DFT results

formula  symmetry  case  theory  binding energy E_bind of the lowest momentum-direct exciton [eV]  photon energy of the first optically allowed exciton resonance [eV]  589 nm refractive index with excitonic contributions included
He (helium)  Im3̄m  at 2 GPa  HSE06+BSE  5.460  16.38  1.184